Simulation summary

a-HfO$_2$ with an OH site density of 6.7 sites/nm², reaction [C2H2N3]* + HfCl4 → Cl* + [C2H2N3]HfCl3* at a full inhibitor layer of 1,2,4-triazole (bound by triazole + OH* → C2H2N3* + H2O; 4.2 per nm²), 1.19 nm² supercell by r2SCAN+rVV10 (remark: not checked against measurements; one patch of a glass that a learned potential made) => reaction energy to the adsorbed products, relative to the separated reactants -1.47 eV
a-SiO$_2$ with an OH site density of 4.1 sites/nm², reaction O-H* + Ta(NtBu)(NMe2)3 → O-Ta(NtBu)(NMe2)2* + HNMe2 (Ta(NtBu)(NMe2)3 = (tert-butylimido)tris(dimethylamido)tantalum) at a full inhibitor layer of (dimethylamino)trimethylsilane (bound by SiMe3(NMe2) + H* → SiC3H9* + C2H7N; 2.8 per nm²), less one molecule per cell,, 1.45 nm² supercell by rev-vdW-DF2//r2SCAN+rVV10 (remark: not checked against measurements; one patch of a glass that a learned potential made; the slab has a lower form) => reaction energy to the adsorbed products, relative to the separated reactants -1.32 eV, ΔE$_{rxn}$ (separated reactants → separated products) -0.69 eV
clean TiN(100), reaction [C3H4F3S]* + MoO2Cl2 → Cl* + [C3H4F3S]MoO2Cl at a full inhibitor layer of CF3C2H4SH (bound by CF3C2H4SH → C3H4SF3* + ½ H2; 5.6 per nm²), less one molecule per cell,, 1.78 nm² supercell by optB88-vdW//r2SCAN+rVV10 (remark: not checked against measurements) => reaction energy to the adsorbed products, relative to the separated reactants -0.35 eV
clean (111) facet of Cu, reaction 2 PC6H6O3* → PC6H6O2* + PC6H5O3* + HO* at a full inhibitor layer of phenylphosphonic acid (bound by PhPO3H2 → PC6H6O3* + ½ H2; 4.7 per nm²), 1.48 nm² supercell by RPBE//r2SCAN+rVV10 (remark: r2SCAN+rVV10 missed its lab check on layers' densities and losses; other bonds change too; the products may lie far above their lowest places) => reaction energy to the adsorbed products 2.63 eV